Calculated properties

crystal & case & method & remark & result \\
\hline
OH-terminated α-cristobalite SiO$_2$(101), 4.9 single SiOH/nm² & reaction O-SiH3* + H2O + H2O → O-SiH2(OH)* + H2 + H2O (co-reactant's ligand exchange; following O-H* + SiH3(NiPr2) → O-SiH3* + HNiPr2; the grafted Si is bonded to one O of the surface), 1.63 nm² surface cell & transition-state theory on rev-vdW-DF2//r²SCAN+rVV10 & r2SCAN+rVV10 missed its lab check on barriers; a higher saddle may lie on the way & log₁₀ of the first-order rate constant for reaction from the adsorbed state, in s⁻¹, at 100 °C -4.6; log₁₀ of the first-order rate constant for reaction from the adsorbed state, in s⁻¹, at 200 °C -1.3; log₁₀ of the first-order rate constant for reaction from the adsorbed state, in s⁻¹, at 300 °C 0.9; log₁₀ of the first-order rate constant for reaction from the adsorbed state, in s⁻¹, at 400 °C 2.4 \\
Si(001)-(2×1) with SB steps having rebonded edges and H passivation away from the reaction site & reaction CH3* + H* → CH4(g) (recombinative desorption) at the two atoms of the upper terrace's last dimer (Si-CH3 and Ge-H), 4.73 nm² surface cell & transition-state theory on RPBE//r²SCAN+rVV10 & r2SCAN+rVV10 missed its lab check on barriers & log10 of the rate coefficient for crossing the barrier, in s⁻¹, at 400 °C -3.6; log10 of the rate coefficient for crossing the barrier, in s⁻¹, at 600 °C 0.4; log10 of the rate coefficient for crossing the barrier, in s⁻¹, at 800 °C 2.9; log10 of the rate coefficient for crossing the barrier, in s⁻¹, at 1000 °C 4.6 \\
Si(100)-2×1 surface with one NH$_2$ and one H per dimer and all NH$_2$ groups aligned on one side of the row & reaction N-H* + Zr(NMe2)4 → N-Zr(NMe2)3* + HNMe2 (first ligand exchange), 1.18 nm² supercell & transition-state theory on HSE06-D3(BJ)//r²SCAN+rVV10 with a ωB97M-V cluster correction & r2SCAN+rVV10 missed its lab check on barriers & log10 of the first-order rate constant in s⁻¹ for barrier crossing from the adsorbed state at 100 °C 5.3; log10 of the first-order rate constant in s⁻¹ for barrier crossing from the adsorbed state at 200 °C 6.6; log10 of the first-order rate constant in s⁻¹ for barrier crossing from the adsorbed state at 300 °C 7.5; log10 of the first-order rate constant in s⁻¹ for barrier crossing from the adsorbed state at 400 °C 8.1 \\
amorphous InGaZnO$_4$ with 6.9 OH/nm² & reaction O-Ti(NMe2)3* + H2O → O-Ti(NMe2)2(OH)* + HNMe2 (co-reactant's ligand exchange; following O-H* + Ti(NMe2)4 → O-Ti(NMe2)3* + HNMe2; the grafted Ti is bonded to two O of the surface), 1.16 nm² surface cell & transition-state theory on r²SCAN+rVV10 & this method missed its lab check on barriers; a higher saddle may lie on the way; one patch of a glass that a learned potential made; the products lie above the transition state & log₁₀ of the first-order rate constant for reaction from the adsorbed state, in s⁻¹, at 400 °C 7.3 \\